Computed values

- Cs$_4$Mg$_3$F$_{10}$ (No. 64): G0W0@r²SCAN computed excess of the least direct gap over the band gap by G0W0, before the exciton 0.03 eV
- SrMgSi$_2$F$_{12}$ (No. 147): G0W0@r²SCAN computed excess of the least direct gap over the band gap by G0W0, before the exciton 0.03 eV
- Rb4NaGeO3(NH)(NH2) (C2/c): G0W0@r²SCAN computed excess of the least direct gap over the band gap by G0W0, before the exciton 0.02 eV
- TlLaO3 (Pnma): G0W0@r²SCAN computed excess of the least direct gap over the band gap by G0W0, before the exciton 0.00 eV
- LuMoO$_4$F (No. 14): G0W0@r²SCAN computed excess of the least direct gap over the band gap by G0W0, before the exciton 0.11 eV
- C4H2O2N4Se9 (C2): G0W0@r²SCAN computed excess of the least direct gap over the band gap by G0W0, before the exciton 0.27 eV
- La$_2$NI$_3$ (No. 2): G0W0@r²SCAN computed excess of the least direct gap over the band gap by G0W0, before the exciton 0.02 eV
- Ba(BF$_4$)F (No. 4): G0W0@r²SCAN computed excess of the least direct gap over the band gap by G0W0, before the exciton 0.00 eV
- MgB$_4$O$_7$ (No. 63): G0W0@r²SCAN computed excess of the least direct gap over the band gap by G0W0, before the exciton 0.13 eV